First-principles data

Calculations on In2Po5 (C2/m) with PET-MAD-S 1.6+D3(BJ) (machine-learned potential) yield a volume per atom of 36.3 Å³/atom.
Calculations on the GaNiFe2 (100) surface (No. 139) (3.5 Å thin film) with PBEsol yield a workfunction of 4.47 eV.
Calculations on a substitutional Cl impurity at the S site (ClS) (site 2 of 3) in Bi3PS3 (No. 11) (site fraction 1/12) with LDA yield a calculated gap between the highest occupied and lowest unoccupied levels of 0.000 eV.
With HSE06, we obtain for the InAu4Si (100) surface (No. 2) (4.5 Å thin film) (remark: doubtful) an average DOS within approximately ±0.2 eV of the Fermi level of 0.314 states/eV per atom.
With BLYP, we obtain for a substitutional C impurity at the O site (CO) (6-fold site) in KNbO3 (potassium niobium oxide) (No. 38) (site fraction 1/18) (remark: doubtful: differences from other cells or methods may come from unequal k-meshes, smearings or other settings) a largest on-site spin moment of 1.382 μB.
Calculations on a free-standing 2D crystal of WSSe (No. 62) (2 monolayers) with HSE06+D3(BJ) yield an ionization energy of 5.49 eV.
Calculations on PdNbSi (No. 62) with optB88-vdW yield an average DOS within approximately ±0.4 eV of the Fermi level of 0.574 states/eV per atom.
With r2SCAN+D4, we obtain for the La2Sr (10-11) surface (No. 164) (15.5 Å thin film) an average DOS within approximately ±0.2 eV of the Fermi level of 1.542 states/eV per atom.
Calculations on the (100) surface of WCo2Pt (I-4m2) (7.3 Å film) with r2SCAN+rVV10 (remark: doubtful: it includes the strain energy of another functional's geometry) yield a specific surface energy of 3.25 J/m^2.
Calculations on a substitutional As impurity at the S site (AsS) (site 1 of 5) in 15R-zinc sulphide (No. 160) (site fraction 1/15) with r2SCAN+D3(BJ) yield a calculated largest energy gap near the Fermi level of 2.327 eV and a calculated gap between the highest occupied and lowest unoccupied levels of 0.000 eV. When undoped ZnS (phase not stated) is measured, the band gap is 3.6 eV (300 K).
Calculations on the Ir4Mn (001) surface (No. 87) (5.7 Å thin film) with PBEsol+DMFT (remark: not the ground state) yield a calculated band gap of 0.00 eV.
With mBEEF, we obtain for Nb4HfC3 (No. 194) an average DOS within approximately ±0.4 eV of the Fermi level of 0.544 states/eV per atom.
Calculations on the ScYMg (100) surface (No. 129) (6.7 Å thin film) with optB88-vdW yield a calculated band gap of 0.00 eV.
With r2SCAN, we obtain for a substitutional Zn impurity at the Al site (ZnAl) (next to 4 Al, 2 Nb and 6 Ti) in Al6NbTi5 (No. 71) (site fraction 1/18) a lattice parameter a of 3.968 Å, a unit-cell edge length b of 8.159 Å, a unit-cell parameter c of 11.92 Å, an average distance from the dopant site to its 12 nearest neighbors of 2.837 Å and a ΔV/V (per-atom volumes) of -0.305 %.
With PBEsol, we obtain for the CrV (111) surface (No. 227) (13.3 Å thin film) a specific surface energy of 3.53 J/m^2.
With PBEsol, we obtain for Te substituting for Cl (site 1 of 2) in KNa2YCl6 (R3) (1 in 18) a net spin magnetic moment per cell of 1 μB and a largest on-site spin moment of 0.612 μB.